Calculated properties

compound; space group; case; method; result
trigonal HfNbCN; P3m1, No. 156; substitutional molybdenum impurity at the hafnium site (next to 6 N), doped with 25% molybdenum; DFT-r2SCAN; "lattice constant a 3.086 Å; cell length c 10.90 Å; average distance from the dopant site to its 6 nearest neighbors 2.192 Å; atomic volume change ΔΩ/Ω0 -1.787 %"
orthorhombic Zn₂InPN₄; Pmn2₁, No. 31; substitutional zirconium impurity at the indium site, on 1 of 4 sublattice sites; DFT-r2SCAN; "lattice constant a 6.475 Å; lattice parameter b 5.493 Å; cell length c 5.208 Å; average distance from the dopant site to its 4 nearest neighbors 2.148 Å; atomic volume change ΔΩ/Ω0 0.623 %"
La2Au4Ga3Sb; P-4m2; -; DFT-r2SCAN; "lattice constant a 4.458 Å; cell length c 11.02 Å"
monoclinic Hf₅NbIn₂; C2/m, No. 12; substitutional tin impurity at the indium site, on 1 of 8 sublattice sites; DFT-r2SCAN; "lattice constant a 6.189 Å; lattice parameter b 6.188 Å; cell length c 9.551 Å; average distance from the dopant site to its 12 nearest neighbors 3.172 Å; atomic volume change ΔΩ/Ω0 0.085 %"
open-framework Si (Si24); Cmcm; Ag substituting for Si (site 1 of 3), 4.17% Ag; DFT-r2SCAN; "lattice constant a 3.818 Å; lattice parameter b 10.67 Å; cell length c 12.85 Å; average distance from the dopant site to its 4 nearest neighbors 2.488 Å; atomic volume change ΔΩ/Ω0 0.726 %"
MnAu2Zn; -; (110) film, about 9 Å thick; DFT-PBEsol; "lattice constant a 4.433 Å; lattice parameter b 6.269 Å; average nearest-neighbor distance 2.690 Å; height difference Δz between the highest and lowest atoms 6.648 Å"
1T-PtS₂; P3̄m1, No. 164; substitutional niobium impurity at the platinum site, on 1 of 9 sublattice sites; r2SCAN+rVV10; "lattice constant a 3.523 Å; cell length c 5.436 Å; average distance from the dopant site to its 6 nearest neighbors 2.496 Å; atomic volume change ΔΩ/Ω0 3.081 %"
hcp Ru; P63/mmc; Be substituting for Ru, 1 in 36; DFT-r2SCAN; "lattice constant a 2.696 Å; cell length c 4.260 Å; average distance from the dopant site to its 12 nearest neighbors 2.668 Å; atomic volume change ΔΩ/Ω0 -0.581 %"
monoclinic BiAt; C2/m, No. 12; substitutional lead impurity at the bismuth site (5-fold site), on 1 of 12 sublattice sites; r2SCAN+D3(BJ); "lattice constant a 15.03 Å; lattice parameter b 4.429 Å; cell length c 10.80 Å; average distance from the dopant site to its 5 nearest neighbors 3.256 Å; atomic volume change ΔΩ/Ω0 -0.726 %"
tetragonal Sc₂InS₄; I4₁/amd, No. 141; substitutional oxygen impurity at the sulfur site, on 1 of 16 sublattice sites; DFT-r2SCAN; "lattice constant a 7.604 Å; cell length c 10.78 Å; average distance from the dopant site to its 4 nearest neighbors 2.253 Å; atomic volume change ΔΩ/Ω0 -1.262 %"
orthorhombic CsCaBr₃; Cmcm, No. 63; substitutional rubidium impurity at the cesium site, on 1 of 6 sublattice sites; DFT-r2SCAN; "lattice constant a 4.337 Å; lattice parameter b 14.83 Å; cell length c 11.15 Å; average distance from the dopant site to its 8 nearest neighbors 3.618 Å; atomic volume change ΔΩ/Ω0 -0.938 %"
rhombohedral Zr₂Ti₃Ir; R3̄m, No. 166; -; DFT-r2SCAN; "lattice constant a 5.592 Å; cell length c 12.18 Å"
SiC; P3m1; Co substituting for Si (site 4 of 5), 1 in 20; DFT-r2SCAN; "lattice constant a 3.082 Å; cell length c 12.60 Å; average distance from the dopant site to its 4 nearest neighbors 1.927 Å; atomic volume change ΔΩ/Ω0 0.264 %"
2H-ScCuO₂; -; substitutional lanthanum impurity at the scandium site, on 1 of 8 sublattice sites; DFT-HSE06; "lattice constant a 3.312 Å; cell length c 11.38 Å; average distance from the dopant site to its 6 nearest neighbors 2.342 Å; atomic volume change ΔΩ/Ω0 4.954 %"
orthorhombic TaPd₂; Immm, No. 71; substitutional silver impurity at the palladium site, on 1 of 18 sublattice sites; DFT-r2SCAN; "lattice constant a 2.868 Å; lattice parameter b 3.866 Å; cell length c 8.440 Å; average distance from the dopant site to its 12 nearest neighbors 2.822 Å; atomic volume change ΔΩ/Ω0 0.419 %"
Pd4CuIn; C2/m; Pt substituting for Pd (next to 2 Cu, 3 In and 7 Pd), 1 in 24; DFT-r2SCAN; "lattice constant a 8.866 Å; lattice parameter b 3.816 Å; cell length c 5.657 Å; average distance from the dopant site to its 12 nearest neighbors 2.791 Å; atomic volume change ΔΩ/Ω0 0.086 %"
trigonal HgZn₂S₂Se; P3m1, No. 156; substitutional lithium impurity at the mercury site, on 1 of 4 sublattice sites; DFT-r2SCAN; "lattice constant a 3.936 Å; cell length c 9.846 Å; average distance from the dopant site to its 4 nearest neighbors 2.373 Å; atomic volume change ΔΩ/Ω0 -2.838 %"
monoclinic NaSnF₂Br; P2₁/m, No. 11; -; DFT-HSE06; "lattice constant a 6.685 Å; lattice parameter b 4.032 Å; cell length c 8.071 Å; mass density 4.049 g/cm³; average nearest-neighbor distance 2.374 Å; β (conventional cell) 101.8 °"
orthorhombic Pt₅NiAs; Pmmm, No. 47; substitutional lead impurity at the arsenic site, on 1 of 4 sublattice sites; DFT-PBEsol; "lattice constant a 3.826 Å; lattice parameter b 3.851 Å; cell length c 7.418 Å; average distance from the dopant site to its 8 nearest neighbors 2.702 Å; atomic volume change ΔΩ/Ω0 2.816 %"
Pd2P; Fm-3m; -; DFT-r2SCAN; lattice constant a 5.691 Å
cubic LiLuNiGe; F4̄3m, No. 216; substitutional sodium impurity at the lithium site, on 1 of 8 sublattice sites; DFT-r2SCAN; "lattice constant a 6.196 Å; average distance from the dopant site to its 8 nearest neighbors 2.737 Å; atomic volume change ΔΩ/Ω0 1.458 %"
hexagonal Ba₅Ga₅Sn; P6̄m2, No. 187; substitutional arsenic impurity at the tin site, on 1 of 4 sublattice sites; DFT-r2SCAN; "lattice constant a 5.966 Å; cell length c 10.98 Å; average distance from the dopant site to its 5 nearest neighbors 3.398 Å; atomic volume change ΔΩ/Ω0 -1.241 %"
orthorhombic Sr₆Ga₉Al₁₄Zn; C222, No. 21; -; DFT-r2SCAN; "lattice constant a 6.228 Å; lattice parameter b 18.68 Å; cell length c 11.03 Å"
trigonal PdAuSnBi; P3m1, No. 156; -; DFT-r2SCAN; "lattice constant a 4.321 Å; cell length c 5.655 Å"
L12 VPd₃; -; substitutional germanium impurity at the palladium site, on 1 of 24 sublattice sites; DFT-r2SCAN; "lattice constant a 3.884 Å; average distance from the dopant site to its 12 nearest neighbors 2.745 Å; atomic volume change ΔΩ/Ω0 0.180 %"
rhombohedral MnGa; R3̄m, No. 166; substitutional silicon impurity at the gallium site (site 1 of 3), on 1 of 13 sublattice sites; DFT-r2SCAN; "lattice constant a 12.59 Å; cell length c 7.905 Å; average distance from the dopant site to its 12 nearest neighbors 2.573 Å; atomic volume change ΔΩ/Ω0 -2.255 %"
orthorhombic Ti₃SnN; Cmcm, No. 63; -; DFT-PBEsol; "lattice constant a 3.096 Å; lattice parameter b 11.27 Å; cell length c 8.373 Å"
orthorhombic InAl₂P₂Sb; Imm2, No. 44; substitutional mercury impurity at the aluminum site (next to 4 P), on 1 of 10 sublattice sites; DFT-r2SCAN; "lattice constant a 4.037 Å; lattice parameter b 4.175 Å; cell length c 17.88 Å; average distance from the dopant site to its 4 nearest neighbors 2.588 Å; atomic volume change ΔΩ/Ω0 1.103 %"
monoclinic Ag₄CdGe₂S₇; Cc, No. 9; substitutional nickel impurity at the silver site (site 4 of 4), on 1 of 8 sublattice sites; DFT-r2SCAN; "lattice constant a 17.52 Å; lattice parameter b 6.781 Å; cell length c 10.45 Å; average distance from the dopant site to its 4 nearest neighbors 2.291 Å; atomic volume change ΔΩ/Ω0 -2.429 %"
Zr4CoNi; I422; -; DFT-r2SCAN; "lattice constant a 6.384 Å; cell length c 5.370 Å; mass density 7.322 g/cm³; average nearest-neighbor distance 2.714 Å; shortest interatomic distance 2.685 Å"
monoclinic YSc₄AlN₆; P2/m, No. 10; -; DFT-r2SCAN; "lattice constant a 5.534 Å; lattice parameter b 3.188 Å; cell length c 7.821 Å"
Ti4NiGaN2; P-6m2; Ge substituting for Ga, 1 in 4; DFT-r2SCAN; "lattice constant a 2.968 Å; cell length c 12.91 Å; average distance from the dopant site to its 12 nearest neighbors 2.856 Å; atomic volume change ΔΩ/Ω0 -0.281 %"